Calculated properties

compound & symmetry & system & method & median energy of the optical transitions [eV] \\
\hline
Hg3GeO4 & P1, No. 1 & - & HSE06+BSE & 4.977 \\
Ga6TeSe2S3 & P3m1, No. 156 & - & SCAN+rVV10 & 5.157 \\
ZnAg2SiS2Te2 & C2, No. 5 & - & r2SCAN meta-GGA & 4.864 \\
Al2MgGeO6 & R-3, No. 148 & - & r2SCAN+rVV10 & 13.13 \\
ordered In0.5Al0.5Cl3 & C2, No. 5 & - & EV93 & 9.831 \\
cubic perovskite CdTlF3 & - & - & r2SCAN meta-GGA & 8.218 \\
tetragonal Ti3Bi4O12 & - & - & GGA-PBEsol & 5.350 \\
GaLuCl6 & C2, No. 5 & in the unit cell of InGaCl6 & TM & 8.940 \\